Zn-Zr co-doped wurtzite GaN with 16.7% Zn and 16.7% Zr on the cation sites, (0001) thin film under 0% biaxial strain, one quasirandom Ga32Zn8Zr8N48 supercell by r²SCAN+rVV10 → volume per cation site 24.09 Å^3, ratio of the c to the a lattice parameter 1.596, mean dimensionless internal parameter, u 0.3826, average in-plane normal stress, (σ_1 + σ_2)/2, tension positive 0.0 GPa
Ga-Y co-doped wurtzite AlN with 4.17% Ga and 4.17% Y on the cation sites, stress-free, Al44Ga2Y2N48 SQS supercell, one configuration by r²SCAN+rVV10 → volume per cation site 21.35 Å^3, ratio of the c to the a lattice parameter 1.598, mean dimensionless internal parameter, u 0.3824
AlN (wurtzite), Sc content 16.7% of cation sites, (0001) thin film under +2% biaxial strain, one quasirandom Al40Sc8N48 supercell by r²SCAN+rVV10 → volume per cation site 22.33 Å^3, ratio of the c to the a lattice parameter 1.511, mean dimensionless internal parameter, u 0.3958, average in-plane normal stress, (σ_1 + σ_2)/2, tension positive 7.1 GPa
polar orthorhombic (Pca21) ZrO2 with Ge on 6.25% of the cation sites, (001) film biaxially strained by 0%, one Zr30Ge2O64 SQS, P reversal in 32 f.u., lowest path found, path unconstrained by r²SCAN+rVV10 → transition-state cell volume normalised by the number of cation sites 33.91 Å^3, calculated VBM–CBM gap (at the transition state) 4.5 eV
antipolar orthorhombic (Pbca) ZrO2 with Gd on 6.25% of the cation sites and compensating vacancies on 1.56% of the O sites, clamped to the polar phase's (001) plane at +2% biaxial strain, in its own lowest orientation, one quasi-random Zr30Gd2O63 cell by r²SCAN+rVV10 → volume per cation site 34.75 Å^3, average in-plane normal stress, (σ_1 + σ_2)/2, tension positive 6.4 GPa
Gd- and Ta-codoped o-HfO2 (Pca2₁), Gd at 3.12% and Ta at 3.12% of the cation sublattice, stress-free, single Hf30GdTaO64 special quasirandom structure, collective polarization reversal through the nonpolar tetragonal intermediate by r²SCAN+rVV10 (remark: 4f levels left out) → transition-state cell volume normalised by the number of cation sites 33.38 Å^3, calculated VBM–CBM gap (at the transition state) 4.5 eV
AlN (wurtzite), Gd content 16.7% of cation sites, (0001) thin film, in-plane biaxial strain +1%, one Al40Gd8N48 quasirandom supercell, homogeneous ferroelectric switching along the path through the planar h-BN-like configuration by r²SCAN+rVV10 (remark: 4f levels left out) → transition-state cell volume normalised by the number of cation sites 21.53 Å^3, c/a at the transition state 1.436, calculated VBM–CBM gap (at the transition state) 2.3 eV
tetragonal (P42/nmc) HfO2 with Ce on 12.5% of the cation sites, clamped to the polar phase's (001) plane at +2% biaxial strain, in its own lowest orientation, one quasi-random Hf28Ce4O64 cell by r²SCAN+rVV10 (remark: the tetragonal cell is distorted, and is tetragonal only on average) → volume per cation site 35.42 Å^3, average in-plane normal stress, (σ_1 + σ_2)/2, tension positive 0.6 GPa
Hf0.5Zr0.5O2:Ca (Pca2₁, 3.12% cation-site substitution, 1.56% of O sites vacant for charge balance), (001) film with ε_xx = ε_yy = -1% in the film plane, one Zr16Hf15CaO63 SQS supercell, homogeneous reversal, former spacer layers carrying the polarization afterwards and former polar layers acting as spacers by r²SCAN+rVV10 → transition-state cell volume normalised by the number of cation sites 33.23 Å^3, calculated VBM–CBM gap (at the transition state) 4.3 eV
Hf0.5Zr0.5O2:Gd (Pca2₁, 6.25% cation-site substitution, 1.56% of O sites vacant for charge balance), (111) thin film under +3% biaxial strain, one quasirandom Hf15Zr15Gd2O63 supercell by r²SCAN+rVV10 → volume per cation site 35.04 Å^3, mean anion polar displacement (fluorite reference) 0.224 Å, average in-plane normal stress, (σ_1 + σ_2)/2, tension positive 8.1 GPa
polar orthorhombic (Pca21) HfO2 with Ce on 6.25% of the cation sites, (001) film at 0% biaxial strain, one quasi-random Hf30Ce2O64 cell, uniform polarization reversal with the polar and spacer layers swapping roles by r²SCAN+rVV10 → transition-state cell volume normalised by the number of cation sites 33.65 Å^3, calculated VBM–CBM gap (at the transition state) 2.7 eV
held-flat layered hexagonal AlN with O on the anion sublattice (6.25% of sites) and compensating vacancies on the cation sublattice (2.08% of sites), Al47N45O3 cell at its equilibrium lattice parameters by r²SCAN+rVV10 → volume per cation site 19.31 Å^3, ratio of the c to the a lattice parameter 1.253
cubic rocksalt (B1) GaN with 16.7% lutetium substitution on the cation sublattice, stress-free, Ga40Lu8N48 SQS supercell, one configuration by r²SCAN+rVV10 → volume per cation site 20.14 Å^3
polar orthorhombic (Pca21) HfO2 with Si on 6.25% of the cation sites, (111) film with ε_xx = ε_yy = 0% in the film plane, one Hf30Si2O64 SQS supercell, homogeneous reversal, former spacer layers carrying the polarization afterwards and former polar layers acting as spacers by r²SCAN+rVV10 (remark: another path to the same state is lower) → transition-state cell volume normalised by the number of cation sites 34.24 Å^3, calculated VBM–CBM gap (at the transition state) 5.4 eV
polar orthorhombic (Pca21) ZrO2 with Sb on 6.25% of the cation sites and compensating vacancies on 1.56% of the O sites, stress-free, one quasi-random Zr30Sb2O63 cell, uniform polarization reversal with oxygen crossing the cation planes, through Pbcm by r²SCAN+rVV10 → transition-state cell volume normalised by the number of cation sites 33.43 Å^3, calculated VBM–CBM gap (at the transition state) 2.6 eV
Mg-Ge co-doped wurtzite GaN with 12.5% Mg and 12.5% Ge on the cation sites, stress-free, Ga36Mg6Ge6N48 SQS supercell, one configuration by r²SCAN+rVV10 → volume per cation site 22.87 Å^3, ratio of the c to the a lattice parameter 1.623, mean dimensionless internal parameter, u 0.3777